{"compound": "VCo3", "space_group": "Pm-3m", "system": "Al substituting for Co, 1 in 24", "method": "DFT (PBEsol)", "density of states N(E) averaged over approximately EF ± 0.4 eV [states/eV per atom]": 0.959}
{"compound": "MgSc2Al9", "space_group": "P4/mmm", "system": "W substituting for Sc, 1 in 8", "method": "HSE06 hybrid DFT", "density of states N(E) averaged over approximately EF ± 0.4 eV [states/eV per atom]": 0.330}
{"compound": "GeIrPt", "space_group": "F-43m, No. 216", "method": "HSE06 hybrid DFT", "density of states N(E) averaged over approximately EF ± 0.4 eV [states/eV per atom]": 0.271}
{"compound": "BiCu3S4", "space_group": "Pmn21, No. 31", "system": "Mo substitutional on Bi (Mo_Bi), 1 in 4", "method": "r2SCAN+D3(BJ)-ATM", "density of states N(E) averaged over approximately EF ± 0.4 eV [states/eV per atom]": 0.533}
{"compound": "Mg2ScZn", "space_group": "F-43m, No. 216", "system": "neutral Sc vacancy defect (Vac_Sc), 32-atom cell", "method": "DFT (PBEsol)", "density of states N(E) averaged over approximately EF ± 0.4 eV [states/eV per atom]": 0.474}
{"compound": "CuIr2Ta", "space_group": "I4/mmm, No. 139", "system": "Ru substitutional on Ir (Ru_Ir), 1 in 16", "method": "HSE06 hybrid DFT", "density of states N(E) averaged over approximately EF ± 0.4 eV [states/eV per atom]": 0.383}
{"compound": "V3W5", "space_group": "Im-3m, No. 229", "method": "DFT (PBEsol)", "density of states N(E) averaged over approximately EF ± 0.4 eV [states/eV per atom]": 0.612}
{"compound": "Al2IrMg4Pt", "space_group": "P-6m2, No. 187", "method": "DFT (PBEsol)", "density of states N(E) averaged over approximately EF ± 0.4 eV [states/eV per atom]": 0.446}